DFT (r2SCAN) gives a Fe dopant on a Cr site in CrMnAl (I4mm, no. 107) (substituted fraction x = 1/9) a substitution energy of 0.3 eV.
DFT (PBEsol) gives the (010) surface plane of Ni3AgSn3 (Cm, no. 8) (4.1 Å thick film) a work function of 4.5 eV.